Computed values

Calculations on Y incorporated on the Ca sublattice in monoclinic calcium dioxide in C2/c (12.5% Y) with hybrid DFT (HSE06) yield a net μ_spin per cell of 1 Bohr magnetons and a maximum site-projected spin moment of 0.225 Bohr magnetons.

With mBEEF, we obtain for Br substituting for N (site 2 of 2) in Mg3N2 in Ia-3 (1 in 16) (remark: doubtful) a net μ_spin per cell of 0.445 Bohr magnetons and a maximum site-projected spin moment of 0.007 Bohr magnetons.

With DFT (PBEsol), we obtain for Pb incorporated on the Al sublattice in Rh2O3(II)-type aluminum(III) oxide (1 in 16) (remark: doubtful: the cell isn't fully relaxed) a net μ_spin per cell of 0.926 Bohr magnetons and a maximum site-projected spin moment of 0.188 Bohr magnetons.

Calculations on a neutral Sb vacancy defect in α-sodium tetrathioantimonate (32-atom cell) with SCAN+rVV10 yield a net μ_spin per cell of 2.997 Bohr magnetons and a maximum site-projected spin moment of 0.409 Bohr magnetons.

Calculations on Ge incorporated on the Al sublattice in rhombohedral RbAlC2O6 in R-3 (1 in 4) with DFT (r2SCAN) yield a net μ_spin per cell of 1 Bohr magnetons and a maximum site-projected spin moment of 0.288 Bohr magnetons.

With DD-PBE0, we obtain for Te incorporated on the Cl sublattice (site 2 of 3) in rhombohedral technetium(III) chloride in R-3m (1 in 18) a net μ_spin per cell of 1 Bohr magnetons and a maximum site-projected spin moment of 1.232 Bohr magnetons.

With r²SCAN+D3(BJ), we obtain for S incorporated on the F sublattice in rhombohedral HgGeF6 in R-3 (1 in 24) a net μ_spin per cell of 1 Bohr magnetons and a maximum site-projected spin moment of 0.665 Bohr magnetons.

With hybrid DFT (HSE06), we obtain for Au substituting for Si (site 2 of 5) in 15R-SiC in R3m (1 in 20) (remark: doubtful) a net μ_spin per cell of 0.500 Bohr magnetons and a maximum site-projected spin moment of 0.106 Bohr magnetons.

With DFT (PBEsol), we obtain for the neutral N self-interstitial in trigonal trihydrogen hexacyanocobaltate in P-31m (32-atom cell) a net μ_spin per cell of 3 Bohr magnetons and a maximum site-projected spin moment of 2.683 Bohr magnetons.

Calculations on Ga incorporated on the vanadium sublattice in α-divanadium pentoxide in Pmmn (1 in 8) with OFR2 yield a net μ_spin per cell of 2 Bohr magnetons and a maximum site-projected spin moment of 1.221 Bohr magnetons.

With DFT (PBEsol), we obtain for a neutral O vacancy defect (site 2 of 3) in orthorhombic ordered Hf0.25Ti0.75O2 in Immm (36-atom cell) (remark: doubtful: the moment doesn't fit the electron count, so bands are partly filled on this k-mesh) a net μ_spin per cell of 1.334 Bohr magnetons and a maximum site-projected spin moment of 0.164 Bohr magnetons.

With DFT (LDA), we obtain for a neutral Y vacancy in Y2Fe3Al in R-3m (24-atom cell) (remark: doubtful) a net μ_spin per cell of 20.11 Bohr magnetons.

With MS-PBEl, we obtain for N incorporated on the O sublattice in cubic aluminum orthoniobate in F-43m (1 in 16) a net μ_spin per cell of 1 Bohr magnetons.

Calculations on the neutral Hf self-interstitial in trigonal Hf2Sn2S5Se3 in P3m1 (48-atom cell) with r²SCAN+D3(BJ) (remark: doubtful) yield a net μ_spin per cell of 0.444 Bohr magnetons and a maximum site-projected spin moment of 0.039 Bohr magnetons.

Calculations on Sb incorporated on the Se sublattice in rhombohedral BaSrSe2O6 in R-3 (1 in 8) with DFT (PBEsol) yield a net μ_spin per cell of 1 Bohr magnetons.

Calculations on Te incorporated on the I sublattice (3-fold site) in orthorhombic strontium diiodide in Pbca (1 in 16) with DFT (LDA) yield a net μ_spin per cell of 1 Bohr magnetons.

With DFT (r2SCAN), we obtain for Sb incorporated on the Se sublattice (site 2 of 5) in trigonal Cd6Zn2Se5Te3 in P3m1 (1 in 15) (remark: doubtful: the moment doesn't fit the electron count, so bands are partly filled on this k-mesh) a net μ_spin per cell of 0.554 Bohr magnetons and a maximum site-projected spin moment of 0.108 Bohr magnetons.

Calculations on S incorporated on the O sublattice in monoclinic H2Cu3O2F4 in P21/c (1 in 8) with r²SCAN+rVV10 (remark: not the ground state) yield a net μ_spin per cell of 12 Bohr magnetons and a maximum site-projected spin moment of 0.762 Bohr magnetons.

Calculations on Na incorporated on the Mg sublattice in rhombohedral magnesium carbodiimide in R-3m (1 in 16) with N12 (remark: doubtful) yield a net μ_spin per cell of 0.462 Bohr magnetons and a maximum site-projected spin moment of 0.015 Bohr magnetons.

Calculations on a neutral Sc vacancy (site 1 of 2) in Sc2InN3 in C2/c (36-atom cell) with r²SCAN+D3(BJ) (remark: doubtful: the moment doesn't fit the electron count, so bands are partly filled on this k-mesh) yield a net μ_spin per cell of 2.879 Bohr magnetons and a maximum site-projected spin moment of 0.357 Bohr magnetons.

With DFT (PBEsol), we obtain for Ta incorporated on the Fe sublattice in tetragonal iron trigallide in P42/mnm (1 in 8) (remark: doubtful: the moment doesn't fit the electron count, so bands are partly filled on this k-mesh) a net μ_spin per cell of 0.667 Bohr magnetons and a maximum site-projected spin moment of 0.307 Bohr magnetons.

Calculations on Nb incorporated on the Hf sublattice in orthorhombic SrCaHf2O6 in Imm2 (1 in 6) with DFT (r2SCAN) yield a net μ_spin per cell of 1 Bohr magnetons and a maximum site-projected spin moment of 0.511 Bohr magnetons.

Calculations on a neutral F vacancy defect (site 2 of 2) in tetragonal Ba2AgCuTe2F2 in P-4m2 (32-atom cell) with DFT (PBEsol) yield a net μ_spin per cell of 1 Bohr magnetons and a maximum site-projected spin moment of 0.034 Bohr magnetons.

Calculations on Tl incorporated on the Cd sublattice in cubic ordered Mg0.75Cd0.25S in P-43m (1 in 8) with TASK yield a net μ_spin per cell of 0.996 Bohr magnetons and a maximum site-projected spin moment of 0.242 Bohr magnetons.

Calculations on Ta incorporated on the Zr sublattice (next to 4 S and 2 Se) in monoclinic ZrSSe in Pm (1 in 8) with r²SCAN+D3(BJ)-ATM (remark: doubtful: the moment doesn't fit the electron count, so bands are partly filled on this k-mesh) yield a net μ_spin per cell of 0.796 Bohr magnetons and a maximum site-projected spin moment of 0.295 Bohr magnetons.

With vdW-DF-C09, we obtain for Br substituting for O in LiNbO3-type MgTiO3 in R3c (1 in 24) a net μ_spin per cell of 1 Bohr magnetons and a maximum site-projected spin moment of 0.596 Bohr magnetons.

Calculations on a neutral N vacancy defect in orthorhombic Al4NP2As in Pmm2 (32-atom cell) with DFT (PBEsol) (remark: doubtful: the moment doesn't fit the electron count, so bands are partly filled on this k-mesh) yield a net μ_spin per cell of 0.772 Bohr magnetons and a maximum site-projected spin moment of 0.044 Bohr magnetons.

With r²SCAN+D4, we obtain for Sb substituting for Te (4-fold site) in K2Te5 in C2/m (1 in 20) (remark: doubtful: the moment doesn't fit the electron count, so bands are partly filled on this k-mesh) a net μ_spin per cell of 0.750 Bohr magnetons and a maximum site-projected spin moment of 0.063 Bohr magnetons.

Calculations on a neutral H interstitial in CsLaPbF6 in P3 (27-atom cell) with DFT (LDA) (remark: doubtful) yield a net μ_spin per cell of 0.000 Bohr magnetons and a maximum site-projected spin moment of 0.000 Bohr magnetons.

Calculations on a neutral Y vacancy (site 1 of 2) in YScN2 in P-3m1 (48-atom cell) with DFT (LDA) (remark: doubtful: the moment doesn't fit the electron count, so bands are partly filled on this k-mesh) yield a net μ_spin per cell of 1.125 Bohr magnetons and a maximum site-projected spin moment of 0.160 Bohr magnetons.

With r²SCAN+D3(BJ), we obtain for N incorporated on the O sublattice in rhombohedral LuAlB2O6 in R-3 (1 in 24) a net μ_spin per cell of 1 Bohr magnetons and a maximum site-projected spin moment of 0.489 Bohr magnetons.

With DFT (LDA), we obtain for Ti incorporated on the Sc sublattice (site 1 of 3) in rhombohedral discandium trisulfide in R-3 (1 in 12) a net μ_spin per cell of 1.001 Bohr magnetons and a maximum site-projected spin moment of 0.488 Bohr magnetons.